bare W(110) slab, reaction Hf(NMe2)4 → Hf(NMe2)3* + NMe2* (Hf(NMe2)4 = tetrakis(dimethylamido)hafnium) at a full inhibitor layer of (dimethylamino)dimethyl(octyl)silane (bound by SiMe2(nOct)(NMe2) → SiC11H26N* + CH3*; 1.3 per nm²), surface cell area 1.48 nm² / rev-vdW-DF2//r2SCAN+rVV10 (remark: not checked against measurements; an unconfirmed saddle; its electronic state is in doubt; the inhibitors move aside, over an unknown barrier) / activation barrier (from the adsorbed state) 2.09 eV